Calculated properties

When the point defect Sn_Mg in cubic MgTi3C in #221 (1 out of 8) is calculated with r²SCAN+SOC (remark: doubtful: it includes the strain energy of another functional's geometry), the substitutional energy is -1.83 eV.